First-principles data

nickel phosphorus trisulfide (NiPS3) (C2/m, no. 12), ultrathin sheet, 1 layer | PBE+D3(BJ) (remark: not the ground state) | density of states within about 0.2 eV of the Fermi level 0.227 states/eV per atom | spin polarisation near the Fermi level -6.53 % | largest spin moment on one atom 1.240 μB
niobium (Nb), (110) surface slab, about 12 Å thick, with Fe for the outermost Nb | DFT-PBEsol | density of states within about 0.2 eV of the Fermi level 1.458 states/eV per atom | spin polarisation near the Fermi level -30.93 % | largest spin moment on one atom 2.462 μB
Ni3Bi4(001) slab (C2/m, no. 12), 11.1 Å film | DFT-PBE | density of states within about 0.2 eV of the Fermi level 0.573 states/eV per atom
Mg2CdO3 (C2/m, no. 12) | DFT-PBEsol | shortest distance between two atoms 2.085 Å
Al2CS (R3m, no. 160), neutral S antisite on the C site, 28-atom cell, from the pure elements | DFT (LDA) (remark: doubtful: it includes the strain energy of another functional's geometry) | defect formation energy -1.5 eV
Co2SiGe (P21, no. 4) | r²SCAN0 (remark: doubtful: it includes the strain energy of another functional's geometry) | energy of mixing from CoSi and CoGe in the P213 structure 24.93 meV/atom
W2MoSi6 (Fmmm), Zr substituting for W, 1 in 6 | DFT-PBE | density of states within about 0.4 eV of the Fermi level 0.214 states/eV per atom
AlBNSb (P3m1, no. 156) | r²SCAN+rVV10 | density of states within about 0.2 eV of the Fermi level 0.076 states/eV per atom
Cu6ZnBi (P-6m2, no. 187) | vdW-DF-cx | density of states within about 0.4 eV of the Fermi level 0.289 states/eV per atom
ZrTa(010) slab (Cmmm, no. 65), 14.3 Å film | DFT-PBEsol | work function 4.1 eV
InGaAsSb (P3m1), (11-20) surface, 6.5 Å film | vdW-DF-cx (remark: doubtful: it includes the strain energy of another functional's geometry) | surface energy 0.6 J/m2
Sn2PtS5Se (P3m1, no. 156), Pt-site Cr, 1 in 4 | DFT-r2SCAN (remark: doubtful) | net spin moment of the cell 2 μB
anti-CdI2-type silver oxide | DFT-r2SCAN | lattice constant a 3.174 Å | lattice constant c 4.891 Å; vs observed: a = 3.072, c = 4.941 Å (CdI2 type, phase obtained at high temperature and pressure)
Sb3AsSe3 (R3m) | DFT-r2SCAN | lattice constant a 10.98 Å | lattice constant c 6.811 Å
Ti2PdNiSi4 (Pm), neutral Pd-on-Si antisite (next to 2 Ni, 1 Pd, 3 Si and 4 Ti), 32-atom cell | DFT-r2SCAN | density of states within about 0.4 eV of the Fermi level 0.403 states/eV per atom
RuNi2Si6(001) slab (Immm, no. 71), 17.5 Å film | DFT-PBE | density of states within about 0.2 eV of the Fermi level 0.405 states/eV per atom